## tetragonal Cs₂SnCl₂I₂ (I4/mmm)
GGA-PBEsol results
electron effective mass m*: 0.24 m0

## tetragonal palladium telluride (Pd₄Te) (P-42₁c), (110) facet, 7.6 Å thick layer
r²SCAN results
average DOS within approximately ±0.2 eV of the Fermi level: 0.662 states/eV per atom

## tetragonal Mg-Cu-Zn compound Mg₄CuZn (I422), (100) facet, 13.1 Å thick layer
r²SCAN results
surface energy σ: 1.04 J m-2

## tetragonal zirconium cobalt silicide (ZrCoSi) (P4/nmm), (100) facet, 5.6 Å thick layer
HSE results
theoretical band gap: 0.00 eV

## monoclinic indium aluminum nitride (In₃Al₅N₈) (Cm)
DD-r2SCANH results
theoretical width of the largest electronic gap close to E_F: 3.436 eV
theoretical occupied-unoccupied gap: 3.436 eV

## rhombohedral Sc₂AsS (R-3m), molybdenum replacing scandium, 1-in-14 replacement
GGA-PBEsol results
substitution energy E_sub: 3.63 eV

## Na4TiO4 (P-1)
r²SCAN results
theoretical width of the largest electronic gap close to E_F: 3.976 eV
theoretical occupied-unoccupied gap: 3.976 eV

## SC16 GaAs, (001) facet, 3.5 Å thick layer
WC results
remark: doubtful: it includes the strain energy of another functional's geometry
surface energy σ: 0.39 J m-2
experiment: GaAs (F-43m): surface energy = 0.73 J/m² (single crystal, (110) face, indentation bend fracture)

## orthorhombic thallium manganese chloride (TlMnCl₃) (Pnma)
r²SCAN results
maximum atom-resolved spin moment: 4.530 μ_B
experiment: TlMnCl3 (phase not stated): ordered moment = 4.7 μB (for Mn, 4.2 K, neutron diffraction)

## monoclinic RhPoBr (C2/m), two-dimensional (2D) nanosheet, 2 monolayers
HSE12 results
electron affinity: 3.75 eV

## monoclinic Sc₂GeO₅ (C2/c), neutral scandium vacancy (site 3 of 3), 48-atom supercell
GGA-PBEsol results
remark: doubtful: two programs disagree under PBEsol
net spin magnetisation per cell: 3 μ_B

## monoclinic Hf₂ReS₃Se₂Te (Cm)
vdW-DF2 results
remark: doubtful: it includes the strain energy of another functional's geometry
ΔH_mix relative to Hf₃S₃Se₂Te (Cm) and Re₃S₃Se₂Te (Cm): -45.97 meV atom⁻¹